First-principles data

α-cristobalite SiO2(101) with 4.9 single silanols per nm², loss peak (mostly the O-H stretch of hydrogen-bonded OH bonded to Hf and Si) in the infrared difference spectrum (after less before, reacting groups only, field normal to the surface, 20 cm-1 line width) of the step O-HfBr3* + H2S → O-HfBr2(SH)* + HBr (earlier: HfBr4 binds at O-H and loses Br as HBr), 1.6 nm² cell
functional: r2SCAN+rVV10
remark: not checked against measurements; the product may have lower forms
magnitude of the negative IR difference peak per cell, as the intensity of one line of equal height: 1.3 km/mol